## Ru(0001) with a quarter monolayer of atomic oxygen adsorbed at hcp hollows in a (2×2) arrangement, surface Ru atom (bonded to 9 Ru, and to N of the adsorbate; 1.2 Å below the adsorbate-free surface's top heavy atom) beside the adsorbed product of the step N2H4 → NHNH2* + H* (N2H4 dissociates at a bond to H), adsorbed at an areal density of 0.99/nm²
PBEsol ΔSCF on r2SCAN+rVV10 geometries results
remark: the product may have lower forms
core-level Ru 3d5/2 binding energy (from the Fermi level, calibrated to one measured line): 279.71 eV
core-level Ru 3d5/2 binding-energy shift (relative to the substrate's own line): -0.28 eV

## Mo adatom on Fe(110)
r2SCAN+rVV10 results
remark: this method missed its lab check on metal adatoms; functionals disagree on its spin
adsorption energy from the free atom (negative if bound): -4.494 eV

## a-SiO2 (4.1 OH/nm²), reaction O-H* + Hf(OtBu)4 → O-Hf(OtBu)3* + tBuOH (Hf(OtBu)4 = tetrakis(tert-butoxo)hafnium) at a full inhibitor layer of acetic acid (bound by AcOH + OH* → C2H3O2* + H2O; 3.4 per nm²), less one molecule per cell,, surface cell area 1.45 nm²
HSE06-D3(BJ)//r2SCAN+rVV10 results
remark: not checked against measurements; one patch of a glass that a learned potential made; the separated products may be too high; the slab has a lower form
reaction energy (from the separated reactants to the separated products): -0.88 eV

## InGaZnO4 (P2/m), Os atom occupying a Ga lattice site (Os_Ga), row-ordered Ga/Zn, charge state +3, S = 1, approximately Cs symmetry
HSE06 results
net spin on all the Ga atoms: 0.01 electrons
net spin on all the In atoms: 0.01 electrons
net spin on all the O atoms: 0.75 electrons
net spin on all the Os atoms: 1.23 electrons
net spin on all the Zn atoms: 0.01 electrons

## aqueous cleavage of the Si-O bond of SiF-O at a corner of the cage Si4O6, whose other corners bear H (a cluster model of SiO2) by F⁻, associative pathway, 3 additional explicit waters, etchant concentration 1 mol/L
LC-ωPBE-D3(BJ)/SMD//B3LYP-D4 results
remark: this method missed its lab check
Gibbs energy of the reactant complex relative to the separated reactants (25 °C): 44.4 kJ/mol
Gibbs energy of the intermediate relative to the separated reactants (adduct, 25 °C): -11.5 kJ/mol
Gibbs energy of the second transition state relative to the separated reactants (Si-O breaks, 25 °C): 8.0 kJ/mol
Gibbs energy of the product complex relative to the separated reactants (25 °C): -71.6 kJ/mol

## the aqueous half-reaction [Sn(OH)4(H2O)2] + 2 H⁺ + 2 e⁻ ⇌ [Sn(OH)2(H2O)] + 3 H2O
ωB97M-V/SMD//B3LYP-D4 with 12 explicit outer waters results
remark: the method's mean absolute error on like measurements is 0.19 V
standard reduction potential vs SHE: 0.05 V

## β-Si3N4(0001) with surface group densities of 6.0 nm⁻² (OH) and 6.0 nm⁻² (NH), MoO2Cl2 adsorbed on a full inhibitor layer of (dimethylamino)trimethylsilane (bound by SiMe3(NMe2) + H* → SiC3H9* + C2H7N; 2.0 per nm²), less one molecule per cell,, cell footprint 1.50 nm², gas pressure set to 10 Pa
transition-state theory on optB88-vdW//r2SCAN+rVV10 results
remark: not checked against measurements; the slab has a lower form; with estimated vibrations
log10 of the equilibrium fractional coverage by the intact molecule, ignoring reactions (400 °C): -7.1

## P substituting for Ni at the Σ9 (221)[1-10] symmetric tilt grain boundary in CsCl-type NiAl, 0.74 nm² per solute atom
PBEsol results
remark: not checked against measurements
segregation energy from a substitutional site in bulk NiAl (negative if bound) (most stable site): -1.58 eV